Computed values

Calculations on an O vacancy near the interface of nitrided SiO2 on 4H-SiC(11-20) (site in the amorphous SiO2 film, 4.6 Å off interface 1, CN = 2 (Si)) with HSE06 (remark: one site in one model; a metastable level; this method missed its lab check) yield a transition level above valence band of 4H-SiC (+2/+1) of 1.21 eV, a transition level below conduction band of 4H-SiC (+2/+1) of 1.93 eV, a transition level above valence band of amorphous SiO2 (+2/+1) of 3.76 eV and a transition level below conduction band of amorphous SiO2 (+2/+1) of 3.71 eV.